DFT results

vanadium sulfide VS3 [#11], (001)-oriented surface, terminated by 2 S, with V beneath | r2SCAN+rVV10 | μ_loc (topmost V atoms) 1.07 μ_B
inverse trirutile Cr2WO6 [P42/mnm], (100) surface, ending in 3 O over Cr2W | r2SCAN+U | μ_loc (topmost Cr atoms) 2.23 μ_B
gadolinium scandium oxide (GdScO3) [#62], (100)-oriented surface, terminated by 2 O, with GdO beneath | r2SCAN meta-GGA | μ_loc (topmost Gd atoms) 6.81 μ_B
NiPt5 [P4/mmm], (100) surface, ending in half a plane of Pt over NiPt2 | r2SCAN meta-GGA | μ_loc (topmost Pt atoms) 0.18 μ_B | μ_loc (topmost Ni atoms) 1.18 μ_B
copper(II) hydroxyfluoride (Cu(OH)F) [#14], (010)-oriented surface, OH-terminated, with CuF beneath | r2SCAN+rVV10 | μ_loc (topmost Cu atoms) 0.65 μ_B
NiAlCr4S8 [F-43m], (310) surface, ending in NiCrS2 (out of NiAlCr2S4) over half a plane of Cr2S4, AlCrS2 (out of NiAlCr2S4) and Cr2S4 | r2SCAN meta-GGA | μ_loc (topmost Ni atoms) 0.80 μ_B | μ_loc (topmost Cr atoms) 2.72 μ_B
U-Fe-Al compound UFe8Al4 [#139], (110)-oriented surface, terminated by half a layer of Fe, with 2 Al beneath | r2SCAN meta-GGA | μ_loc (topmost Fe atoms) 0.94 μ_B | μ_loc (topmost U atoms) 1.14 μ_B
La2ZnIrO6 [P21/c], (010) surface, ending in half a plane of O over half a plane of O, La, O, ZnIr, O, La, 2 O, 2 O and La | r2SCAN meta-GGA | μ_loc (topmost Ir atoms) 0.68 μ_B
Cu2MnTi3S8 [R-3m], (0001) surface, ending in half a plane of Mn over Cu | r2SCAN meta-GGA | μ_loc (topmost Mn atoms) 3.98 μ_B
manganese cobalt germanide Mn3Co4Ge [#139], (114)-oriented surface, Mn3Co4Ge-terminated, with Mn3Co4Ge beneath | r2SCAN meta-GGA | μ_loc (topmost Co atoms) 1.65 μ_B | μ_loc (topmost Mn atoms) 3.58 μ_B
barium chromium fluoride BaCrF5 [#19], (010)-oriented surface, F-terminated, with 2 F beneath | r2SCAN+U | μ_loc (topmost Cr atoms) 2.33 μ_B
silver copper fluoride Ag4CuF5 [#87], (310)-oriented surface, F-terminated, with F and Ag beneath | r2SCAN meta-GGA | μ_loc (topmost Cu atoms) 0.72 μ_B